Simulation summary

Calculations on interstitial C near the interface of SiO2 on 4H-SiC(1-100) (1.1 Å into the amorphous SiO2 from interface 1, bonded to 1 C + 1 O at charge +2, bonded to 1 O + 2 Si at charge -2, Fermi level at the VBM of 4H-SiC, against graphite) with DFT-HSE06 (remark: one site in one model; includes a wider rearrangement of the stack; the defect moves or rebonds away from this site; not checked against measurements) yield a ΔEf, charge state +2 of 1.36 eV and a ΔEf, charge state -2 of 9.98 eV.
With optB88-vdW//rev-vdW-DF2, we obtain for the CCC(C)CCHCO/Ru(101̄1) adsorption system (remark: the same calculation in rev-vdW-DF2 missed its lab check) a ΔEf (vs. CH₄(g), H₂O(g), H₂(g)) of 8.68 eV.